Calculated properties

We ran r²SCAN on a Ga atom (bonded to 4 O; 3.87 Å from the defect) at interstitial H (charge -1; as H on metal; nearest metals Ga at 1.7 Å, Zn at 1.7 Å, Zn at 3.4 Å, In at 3.6 Å and Zn at 3.6 Å) in InGaZnO₄ (amorphous, low density, 4.75 g/cm³) (remark: such values missed their lab check; a learned potential made the glass; usually not the lowest form at this charge) and found that its quadrupole coupling C_Q of ⁷¹Ga is 28.4 MHz and its field-gradient asymmetry η is 0.73.